r2SCAN meta-GGA predicts that an unsupported (010) film with a thickness of 0.92 nm, made of Ni2Si (Pnma) (5-layer slab at 300 K, current in the [100] direction) (remark: not checked against measurements) has a width-normalized ballistic conductance at ΔE_F = -0.2 eV of 4.93 G₀/nm, a width-normalized ballistic conductance at ΔE_F = -0.1 eV of 5.13 G₀/nm, a width-normalized ballistic conductance at ΔE_F = +0.1 eV of 9.68 G₀/nm and a width-normalized ballistic conductance at ΔE_F = +0.2 eV of 9.47 G₀/nm.
GGA-PBEsol gives the band of the O-H stretch of weakly hydrogen-bonded OH bonded to Si (one mode per cell) at the reacting site before the step O-H* + O-MoCl4* → (O)2MoCl3* + HCl (earlier: MoCl5 binds at O-H and loses Cl as HCl) on amorphous SiO2 surface model (OH coverage = 4.1 nm⁻²) (supercell cross-section 1.5 nm²) (remark: one small patch, and a learned potential made the glass) a mean length of the bonds involved in the stretch of 0.979 Å.
PBEsol ΔSCF on HSE06 geometries gives a Si atom (bonded to 1 H at 1.43 Å and 3 N at 1.71 to 1.76 Å; bonded to the added H; 3.6 Å into the amorphous Si3N4 from the interface) at interstitial H (charge -1; 4.6 Å into the amorphous Si3N4 from the interface) in a stack of Si3N4 layer on the (001) surface of silicon (remark: atoms' shifts narrowly missed their lab check; one small model of the interface; the frozen core made Si's shifts 12% too large in test molecules; includes this model's interface dipole) a Si 2p BE shift (zero at the mean line inside defect-free Si) of 0.98 eV, an initial-state component of the Si 2p binding-energy shift, referenced to the average peak position inside the pristine silicon of -0.30 eV and a final-state component of the Si 2p CLS (vs. defect-free Si interior average) of 1.28 eV.
rev-vdW-DF2 gives an ordered monolayer of the phosphonic acid C11H26NO3P (R-PO(OH)2 → RPO3H* + ½ H2, R = 11-aminoundecyl) on adsorbate-free Co(0001) surface (grafting density 4.76 molecules/nm², 1 per simulation cell) a gauche defect count of the molecular tails of 0 per cell, a mean molecule–substrate bond count of 2 per molecule and an average O–Co bond length (molecule–surface) of 2.04 Å.
TASK on r2SCAN+rVV10 geometries gives a shorted capacitor of polar (Pca21) ZrO2 (001) between W(110) electrodes (8 cation planes thick, bcc W strained to fit the film, abrupt single-domain model, polarization counted from cubic fluorite, with 1/2 O added and 1/2 H added for each outermost cation at its top interface, at the bottom electrode) (remark: the same calculation in r2SCAN+rVV10 missed its lab check; includes any change in the interface's bonding) a change in the interfacial barrier E_C − E_F on ferroelectric switching (P away from minus toward the electrode) of -0.39 eV.
rev-vdW-DF2//r2SCAN+rVV10 predicts that the ligand transfer F* + Al(CH3)3 → CH3* + AlF(CH3)2, which hands CH3 to a top Al atom (originally bonded to 6 F; already with 1 CH3 in place of as many F) on α-AlF3(01-12) at its sixfold site (1.92 nm² cell) (remark: not checked against measurements; the ligand ends on another atom) has a reaction energy ΔE = E(separated products) − E(separated reactants) of 0.67 eV.
HSE06 on r2SCAN+rVV10 geometries gives a perovskite superlattice with CaTiO3 and CaZrO3 layered parallel to the (111) plane (layers alternately 2 and 2 cation planes thick, stress-free, Pc space group) (remark: not checked against measurements) a calculated bandgap energy of 4.44 eV.
PBEsol on rescaled r2SCAN geometries predicts that interstitial Ar in CoAl (Pm-3m) (most stable site, Ar next to 2 Co and 4 Al, Ar taken from Ar gas) (remark: not checked against measurements; run without spin, though r2SCAN would give the crystal moments; the small cell strains the interstitial, raising its energy) has a solution energy without ZPE correction of 12.73 eV and a heat of solution with the ZPE correction calculated in r2SCAN of 12.80 eV.
ωB97X-D3(BJ) gives the prereaction complex for the ligand exchange SiHCl2CH3(g) + Al(CH3)3(g) → SiCl2(CH3)2(g) + AlH(CH3)2(g) (total electron spin 0) an aluminum–hydrogen distance for the bond that the reaction forms of 3.36 Å and a Mayer bond order of the Al–H bond formed in the reaction of 0.00.
r2SCAN on HSE06 geometries gives Mo on In's site next to interstitial O in bixbyite In2O3 (Ia-3) (charge 0, spin 1/2, on the In site with 6 O at a mean 2.19 Å, about C1 symmetry, nucleus: In with 6 O at 2.12 to 2.22 Å, 3.66 Å from the atom with the most spin) (remark: rough, as it's sensitive to the k-mesh; the isotropic part lacks core polarization) an A_iso(¹¹⁵In) of 51.4 MHz and a b(¹¹⁵In) (A∥ = a + 2b) of 2.20 MHz.
HSE06 hybrid DFT predicts that a gallium vacancy near the interface of Si3N4 with the two polar faces of Al0.25Ga0.75N (Al0.25Ga0.75N side of interface 1 (metal face (0001), against Si3N4), 5.8 Å deep, coordinated by 4 N) (remark: one site in one model; this method missed its lab check) has an ε_vert(-2→-3) − E_VBM(Al0.25Ga0.75N) of 3.19 eV, an E_relax after vertical transition (-2 → -3) of 0.74 eV and a configuration-coordinate difference ΔQ between the -2 and -3 charge states of 1.9 amu^½ Å.
HSE06 hybrid DFT predicts that O interstitial near SiO2 on both polar faces of GaN (0.8 Å into the amorphous SiO2 from interface 1, the Ga face, (0001), of GaN against SiO2, bonded to 2 Ga + 1 Si at charge +1, bonded to 1 Ga + 1 Si at charge -2) (remark: one site in one model; a metastable level; the defect moves or rebonds away from this site; this method missed its lab check; includes rebonding) has an ε_vert(-1→-2) − E_VBM(GaN) of 3.42 eV, an E_relax after vertical transition (-1 → -2) of 1.50 eV, an ε_vert(-2→-1) − E_VBM(GaN) of 0.75 eV, an E_relax after vertical transition (-2 → -1) of 1.18 eV and a configuration-coordinate difference ΔQ between the -1 and -2 charge states of 14.6 amu^½ Å.
ωB97M-V/SMD//B3LYP-D4 predicts that the first intermediate in the aqueous cleavage of the Ge-N bond of GeF3-NHGe(OH)3 (a cluster model of the oxidised surface of a nitride of Ge) by water (3 further explicit waters, in pure water, associative path; at this point: adduct) has a Wiberg index of the scissile Ge–N bond to the leaving group of 0.84, a net atomic charge of the germanium centre from intrinsic atomic orbitals of 1.84 e, an IAO partial charge of the leaving nitrogen atom of -1.10 e and a Wiberg bond order (WBO) of the new germanium–oxygen bond of 0.45.
r2SCAN+rVV10 gives polar o-ZrO2 co-doped with cation-site Sc (3.12%) and anion-site H (1.56%) (unstressed, disorder represented by a single Zr31ScO63H quasirandom cell) (remark: not checked against measurements) an average high-frequency dielectric constant ε_∞ of 5.06.
RPBE gives a 3-atom Mg cluster on Ru(0001) (lowest form found, unreacted with the surface) (remark: the same calculation in r2SCAN+rVV10 missed its lab check; a much lower form may have been missed; the program warned about an electronic state; the heaped form may be barely stable, or a saddle) a binding energy per atom relative to isolated adatoms (positive = bound) of -0.05 eV, a single-atom removal energy, referenced to an isolated adatom on the surface of -0.09 eV, a formation energy per atom relative to the bulk metal of -0.59 eV and an E_b = (E_slab + n E_atom − E_cluster/slab)/n of 1.92 eV.
r2SCAN meta-GGA gives an unsupported (0001) film with a thickness of 1.28 nm, made of WC (P-6m2) (conduction along [11-20] at 300 K, ordered array of 6.8 nitrogen adatoms per nm² on the upper face of 9 atomic layers ending in tungsten on both sides) (remark: not checked against measurements) a width-normalized ballistic conductance at ΔE_F = -0.2 eV of 7.96 G₀/nm, a width-normalized ballistic conductance at ΔE_F = -0.1 eV of 7.44 G₀/nm, a width-normalized ballistic conductance at ΔE_F = +0.1 eV of 6.44 G₀/nm and a width-normalized ballistic conductance at ΔE_F = +0.2 eV of 5.54 G₀/nm.
r2SCAN+rVV10 predicts that the band of the bend of OH bonded to Ga and In (mixed with the antisymmetric W-F stretch of F bonded to W; the 4th highest in wavenumber of 4 such; one mode per cell) at the reacting site before the step O-H* + O-WF5* → (O)2WF4* + HF (earlier: WF6 binds at O-H and loses F as HF) on amorphous InGaZnO4 surface model (OH coverage = 6.9 nm⁻²) (supercell cross-section 1.2 nm²) (remark: not checked against measurements; one small patch, and a learned potential made the glass) has an absolute IR intensity A per cell (E-field perpendicular to the surface) of 5.0 km/mol.
binary-encounter-Bethe (BEB) theory on G0W0 levels//ωB97X-D3(BJ) gives gaseous Cu(nacnac)(CO) (name: carbonyl(N,N'-dimethyl-2,4-pentanediiminato)copper) (remark: not checked against measurements) a ⟨σ_ion v⟩ for Maxwellian electrons at kT_e = 2 eV of 1.4e-15 m³/s, a ⟨σ_ion v⟩ for Maxwellian electrons at kT_e = 3 eV of 8e-15 m³/s, a ⟨σ_ion v⟩ for Maxwellian electrons at kT_e = 5 eV of 4.2e-14 m³/s and a ⟨σ_ion v⟩ for Maxwellian electrons at kT_e = 10 eV of 2e-13 m³/s.
r2SCAN+rVV10//rev-vdW-DF2 gives the reaction CoCp(CO)2* → CoCp(CO)* + CO* on Si-terminated CoSi2(111) precovered with 8.1 Cl per nm² (cell cross-section 1.49 nm^2) (remark: the same calculation in rev-vdW-DF2 missed its lab check on clean surfaces' barriers; the surface itself rearranges; it binds differently on the clean surface) an E_TS(covered) − E_TS(clean), both relative to the gas phase of 1.34 eV.
RPBE on rescaled r2SCAN geometries predicts that Cl trapped at a vacancy in Hf (P63/mmc) (vacancies in equilibrium, under 1 bar of Cl2, if no compound forms) (remark: not checked against measurements) has a log₁₀ solubility of Cl (Cl/host atomic ratio) at 100 °C of -18.3, a log₁₀ solubility of Cl (Cl/host atomic ratio) at 400 °C of -11.8 and a log₁₀ solubility of Cl (Cl/host atomic ratio) at 800 °C of -8.7.
r2SCAN+rVV10 predicts that the etch step (*N)SiF3 + HF(g) → *NH + SiF4(g) (HF breaking the last Si-N back bond; once the site has reacted with 2 HF; the site also has a dative bond to *NH2) on NH2/NH-terminated β-Si3N4(10-10) (4.5 NH2/nm², 4.5 NH/nm²) (supercell cross-section 1.32 nm²) has a zero-point energy correction to the barrier relative to the adsorbed reactant of -0.04 eV, a vibrational zero-point correction to the saddle-point energy relative to the infinitely separated reactants of 0.03 eV, a zero-point energy correction to the adsorption energy prior to reaction of 0.07 eV and a change in zero-point energy from isolated reactants to isolated products of 0.04 eV.
PBEsol on HSE06 geometries predicts that a Zr dopant on an Al site paired with the N vacancy in wurtzite AlN (charge -1, spin 1/2, about Cs symmetry, nucleus: Al with 4 N at 1.87 to 1.90 Å, 3.32 Å from the atom with the most spin, mean of 2 alike) has a quadrupole coupling constant C_Q(²⁷Al) of 1.87 MHz and an integrated spin magnetization in the atom's Voronoi volume of 0.002 electrons.
r2SCAN+rVV10 gives isolated Ca atom on substrate-free 1H-WS2 single layer with a same-side S vacancy pair on nearest-neighbour sites of the upper face (at the energy maximum along the penetration reaction coordinate) a height relative to the layer mid-plane (negative below) of -0.15 Å, a Bader charge of Ca of 1.21 e, a Hirshfeld moment on Ca of 0.01 μ_B, a N↑ − N↓ of 0.0 μ_B, a shortest Ca–S interatomic distance of 2.55 Å and a shortest Ca–W interatomic distance of 2.61 Å.
RPBE//r2SCAN+rVV10 predicts that the ligand transfer F* + SnCl4 → Cl* + SnFCl3, which hands Cl to a top Sc atom (originally bonded to 5 F) on ScF3(100) at its fivefold site (1.62 nm² cell) (remark: not checked against measurements) has a reactant adsorption energy before reaction (negative means binding) of 0.23 eV and a reaction energy ΔE = E(separated products) − E(separated reactants) of 0.63 eV.
DD-r2SCAN predicts that a Fe dopant on a Ga site paired with an In dopant on a Ga site in wurtzite GaN (P63mc) (total magnetic moment 5 μB for q = 0 and 4 μB for q = -1, metastable configuration at q = -1) has a trap level E_t − E_v (0/−) of 3.09 eV and a trap depth E_c − E_t (0/−) of 0.60 eV.
PBEsol on r2SCAN geometries predicts that Sr interstitial in a-Si2N2O (total cell charge 0, mean over cells of the lowest-energy site) (remark: not checked against measurements; a learned potential made the glass; the guest binds to a flaw of the glass in some cells; the glass settled further in some cells) has an incorporation energy with respect to bulk Sr of -1.98 eV and a solution energy (atomic Sr reference) of -3.79 eV.
transition-state theory on r2SCAN+rVV10 gives the reaction Al-O + H2 → Al-H + H-O of one molecule with one Al-O bond in amorphous Al3O3N network (one reaction site chosen for its low-lying saddle point, scissile bond 1.74 Å, target Al with a first shell of 3 O and 1 N, leaving O shared by 3 Al at 117° and 126° to the scissile bond) (remark: not checked against measurements; a learned potential made the glass; may be several orders of magnitude too high; the search is unsure in glasses with a metal; the attacked bond doesn't fully break; no tunnelling or back reaction) a log10 of the reaction rate constant k in s⁻¹ at 25 °C, starting from the molecular precursor state beside the bond of 1.2 and a base-10 logarithm of the per-bond reaction rate in s⁻¹ under equilibrium with the gas phase (p = 1 bar, T = 25 °C) of -16.6.
ωB97M-V//ωB97X-D3(BJ) predicts that the gas-phase ligand exchange Ni(Me-amd)2 + AlH3 → NiH(Me-amd) + AlH2(Me-amd) (Me-amd: N,N'-dimethylacetamidinate) (remark: not checked against measurements) has a relative enthalpy of the triplet transition state for step 2 of 2 at 298 K (separated reactants = 0) of -155.5 kJ mol⁻¹.
r2SCAN+rVV10 gives the reaction Ge-H* + InMe3 → Ge-Me* + InHMe2 (ligand's swap with surface hydrogen) on H-terminated Ge(100)-(2×1) with one H per dimer atom (periodic surface cell, 1.28 nm²) (remark: not checked against measurements) an activation energy with respect to the adsorbed reactant of 1.22 eV, an apparent barrier referenced to separated reactants of 0.65 eV, a reverse barrier from the adsorbed products of 1.23 eV and an energetic span δE, max(E_j − E_i) with state j after state i, desorption included of 1.22 eV.
GGA-PBEsol predicts that SiC (P63mc) (6H, relaxed (pure) shear in the (10-10)[-12-10] system) (remark: the same calculation in r2SCAN missed its lab check) has an ideal shear strength (first maximum of the true stress) of 32.3 GPa.
PBEsol with a finer k-mesh on r2SCAN+rVV10 geometries gives a shorted capacitor of polar (Pca21) Hf0.5Zr0.5O2 (001) between W(110) electrodes (8 cation planes thick, ordered alloy, bcc W strained to fit the film, abrupt single-domain model, polarization counted from cubic fluorite, with Hf in place of all the outermost cations at its top interface) (remark: not checked against measurements) an up-polarity energy with respect to down polarity of 0.00 J/m^2.
HISS predicts that substitutional Sn on an Ga site with added H near the amorphous HfO2/amorphous InGaZnO4 interface (depth in a-InGaZnO4 = 2.4 Å, relative to interface 2) (remark: one site in one model; not checked against measurements) has a binding energy of H relative to a free H atom (positive if bound), Fermi level at the VBM of amorphous InGaZnO4 of 5.92 eV, a detachment energy of hydrogen as a free atom when the Fermi level lies at midgap of amorphous InGaZnO4 of 4.15 eV and an energy required to remove the H atom to a free atom, with the Fermi level at the CBM of amorphous InGaZnO4 of 2.37 eV.